Computed values

At the ωB97M-V//r²SCAN+rVV10 level, SiH3(NiPr2) adsorbed on α-cristobalite SiO2(101) with 4.9 single silanols per nm² (coverage 0.61 per nm², intact) (remark: the same calculation in r2SCAN+rVV10 missed its lab check) shows an E$_{slab}$+ads − E$_{slab}$ − E$_{ads}$,free of -0.79 eV.